First-principles data

hydroxylated wz-ZnO(0001) slab with a bridging OH surface density of 5.6 nm⁻², reaction MoO2Cl2 → MoO2Cl* + Cl*, cell footprint 1.08 nm² by r2SCAN+rVV10 (remark: other bonds change too; the polar slab has an unscreened field) → Mo-O distance at the transition state (a bond that the reaction forms) 1.77 Å, Cl-Zn distance at the transition state (a bond that the reaction forms) 3.30 Å, Mo-Cl distance at the transition state (a bond that the reaction breaks) 3.15 Å, lower bound on the transition state's imaginary frequency 85 cm-1, zero-point correction to the transition-state energy (relative to the separated reactants) 0.07 eV
bare (100) face of TiC, reaction MoO2Cl2 → MoOCl2* + O*, cell footprint 1.21 nm² by r2SCAN+rVV10 → Mo-O distance at the transition state (a bond that the reaction breaks) 2.58 Å, lower bound on the transition state's imaginary frequency 144 cm-1
amorphous TiO2 surface with an OH density of 4.1 nm⁻², reaction Mo(cht)(CO)3 → Mo(cht)(CO)2* + CO (Mo(cht)(CO)3 = tricarbonyl(cycloheptatriene)molybdenum), cell footprint 1.46 nm² by r2SCAN+rVV10 (remark: one patch of a glass that a learned potential made) → Mo-O distance at the transition state (a bond that the reaction forms) 2.42 Å, Mo-C distance at the transition state (a bond that the reaction breaks) 2.75 Å, lower bound on the transition state's imaginary frequency 131 cm-1
TiN(111) covered by a complete O layer continuing the N sublattice, with H on one third of the O atoms, reaction Mo(cht)(CO)3 → Mo(cht)(CO)2* + CO (Mo(cht)(CO)3 = tricarbonyl(cycloheptatriene)molybdenum), cell footprint 0.93 nm² by r2SCAN+rVV10 → Mo-O distance at the transition state (a bond that the reaction forms) 2.31 Å, Mo-C distance at the transition state (a bond that the reaction breaks) 2.74 Å, lower bound on the transition state's imaginary frequency 131 cm-1